| Formula | Symmetry | Method | Result |
|---|---|---|---|
| Nb2MoPd | P4/mmm | HSE | C13 160.3 GPa; C33 271.3 GPa; C44 62.25 GPa; Poisson's ratio (Voigt–Reuss–Hill average) 0.370; longitudinal sound speed in the polycrystalline material 5.460 km s⁻¹; aggregate shear-wave velocity VS 2.477 km s⁻¹ |
| CrZnAl2 | I-4m2 | GGA-PBEsol | C13 65.65 GPa; C33 273.7 GPa; C44 104.5 GPa; Poisson's ratio (Voigt–Reuss–Hill average) 0.231; longitudinal sound speed in the polycrystalline material 6.950 km s⁻¹; aggregate shear-wave velocity VS 4.109 km s⁻¹ |
| LiYS2 | P-3m1 | GGA-PBEsol | C13 9.11 GPa; C33 93.94 GPa; C44 15.39 GPa; Poisson's ratio (Voigt–Reuss–Hill average) 0.254; longitudinal sound speed in the polycrystalline material 5.060 km s⁻¹; aggregate shear-wave velocity VS 2.907 km s⁻¹ |
| NaLiSe | P42/mmc | GGA-PBEsol | C13 17.59 GPa; C33 53.94 GPa; C44 8.86 GPa; Poisson's ratio (Voigt–Reuss–Hill average) 0.302; longitudinal sound speed in the polycrystalline material 4.204 km s⁻¹; aggregate shear-wave velocity VS 2.238 km s⁻¹ |
| B2NP | P3m1 | GFN1-xTB (tight binding) | C13 80.06 GPa; C33 621.4 GPa; C44 149.1 GPa; Poisson's ratio (Voigt–Reuss–Hill average) 0.184; Vickers hardness HV from an empirical formula 26.31 GPa; longitudinal sound speed in the polycrystalline material 12.08 km s⁻¹ |
| Zn3Sn | R-3m | GGA-PBEsol | C13 51.21 GPa; C33 122.4 GPa; C44 22.18 GPa; isotropically averaged Drude plasma energy 9.327 eV; bare in-plane plasma frequency ωp,ab 10.20 eV; Drude plasma energy ħω_p along the c axis 7.282 eV |
| VWS3Se | P3m1 | rVV10 | C13 12.15 GPa; C33 55.47 GPa; C44 10.82 GPa; maximum spin magnetic moment on a single atom 0.791 μ_B; Poisson's ratio (Voigt–Reuss–Hill average) 0.259 |
| RhPt | P4/nmm | GGA-PBEsol | C13 226.0 GPa; C33 413.4 GPa; C44 133.8 GPa; Poisson's ratio (Voigt–Reuss–Hill average) 0.317; longitudinal sound speed in the polycrystalline material 5.122 km s⁻¹; aggregate shear-wave velocity VS 2.651 km s⁻¹ |
| Zr2ZnN | R-3m | GGA-PBEsol | C13 89.48 GPa; C33 196.1 GPa; C44 59.18 GPa; Poisson's ratio (Voigt–Reuss–Hill average) 0.310; longitudinal sound speed in the polycrystalline material 5.557 km s⁻¹; aggregate shear-wave velocity VS 2.918 km s⁻¹ |
| Ca2SbBr | R-3m | GGA-PBEsol | C13 18.28 GPa; C33 36.59 GPa; C44 15.55 GPa; Poisson's ratio (Voigt–Reuss–Hill average) 0.275; longitudinal sound speed in the polycrystalline material 3.563 km s⁻¹; aggregate shear-wave velocity VS 1.984 km s⁻¹ |
| MgSrZn2O4 | I-42m | GGA-PBEsol | C13 89.18 GPa; C33 76.42 GPa; C44 42.06 GPa; Poisson's ratio (Voigt–Reuss–Hill average) 0.339; longitudinal sound speed in the polycrystalline material 5.397 km s⁻¹; aggregate shear-wave velocity VS 2.665 km s⁻¹ |
| ScNbC2 | R-3m | GGA-PBEsol | C13 132.3 GPa; C33 435.7 GPa; C44 179.7 GPa; isotropically averaged Drude plasma energy 3.328 eV; bare in-plane plasma frequency ωp,ab 3.362 eV; Drude plasma energy ħω_p along the c axis 3.259 eV |